DFT results

Within r2SCAN ΔSCF on r2SCAN+rVV10 geometries, a C atom (bonded to H and 2 O) of intact adsorbed HCOOH on uncovered (111) face of CoSi$_{2}$ with a terminal silicon–cobalt–silicon trilayer (coverage 0.91 per nm²) (remark: not checked against measurements; at best metastable, as a reacted form is lower) is found to have a vacuum-referenced C 1s BE shift (WF of the adsorbate-free surface added) from C coordinated to H and 2 O in HCOOH vapor of -2.97 eV, an initial-state part of the C 1s shift (relative to C bonded to H and 2 O in gaseous HCOOH, after adding the adsorbate-free surface's work function) of 2.40 eV and a final-state (screening) part of the C 1s shift (relative to C bonded to H and 2 O in gaseous HCOOH, after adding the adsorbate-free surface's work function) of -5.37 eV.